DFT results

crystal	symmetry	system	theory	result
O1-lithium titanium disulfide	-	-	DFT (r2SCAN)	ΔH_f -1.63 eV/atom
tetragonal Bi7Ga16MoS32	No. 79	-	DFT (r2SCAN)	ΔH_f -0.70 eV/atom
orthorhombic Th4Ge3Sb(201) slab	No. 65	-	DFT (r2SCAN)	surface energy 0.85 J/m2
Ga2SnTe	I-42d	-	G0W0 with spin-orbit coupling	calculated bandgap 0.36 eV
hexagonal Y2Pt7Al12	No. 174	-	DFT (r2SCAN)	ΔH_f -1.07 eV/atom
hexagonal Ti4GeN3(10-12) slab	No. 194	-	DFT (r2SCAN)	electron work function 3.31 eV
nevskite (BiSe)	P-3m1	-	r2SCAN+D4	elongation of the Wulff polyhedron 1; particle flatness (Wulff model) 3.43; Wulff area fraction of the main facet family 64 %; weighted surface energy γ̄ (Wulff shape) 0.26 J/m2; E_f of a 5 nm nanoparticle -0.278 eV/atom; equilibrium crystal shape (ECS) sphericity Ψ 0.71
ZnBe3O4	I-42m	interstitial Cl	DFT (r2SCAN)	E_bind (single Cl interstitial) -6.58 eV; relaxation volume of one Cl interstitial 20.4 Å³; difference in total cell magnetic moment (with minus without one interstitial Cl atom) 1 μB